We ran rev-vdW-DF2 on CH3C(C)CHC(C)CH2 adsorbed on O-precovered Ru(0001) with 3.9 O atoms per nm² (supercell area of 1.02 nm²) (remark: this method missed its lab check on clean surfaces) and found that its formation energy with CH4(g) and H2(g) as reference states is 6.24 eV and its ΔE_ads relative to the clean surface (positive = weaker adsorption) is 0.90 eV.
When Cl occupying the oxygen site in amorphous 1:3:6 In-Ga-Zn oxide (original site bonds O–Ga 1.83 Å, O–Zn 2.04 Å, O–In 2.13 Å, E_F = E_CBM, chemical potentials from ½Cl2 and ½O2) is calculated with r2SCAN (remark: a learned potential made the glass; not checked against measurements; one site in one model), the energy required to form the defect in charge state +1 is 1.01 eV.
We ran HSE06 on interstitial O in amorphous In-Ga-Zn oxide (In:Ga:Zn = 2:1:2) (at a site where it rests at charge 0 as a peroxide ion, with O bonded to Zn at 2.00 Å, In at 2.14 Å, and O bonded to Zn at 1.93 Å, In at 2.27 Å, Fermi level at the conduction band minimum, against ½O2) (remark: a learned potential made the glass; not checked against measurements, and a related check on crystals missed; one site in one model) and found that its energy required to form the defect in charge state 0 is 0.65 eV and its energy required to form the defect in charge state -2 is -0.05 eV.
When surface-bound MoO on silicon-terminated tetragonal MoSi2(112) is calculated with RPBE//rev-vdW-DF2 (remark: the same calculation in rev-vdW-DF2 missed its lab check), the reaction energy of formation from solid molybdenum, gaseous H2O and gaseous H2 is -0.55 eV.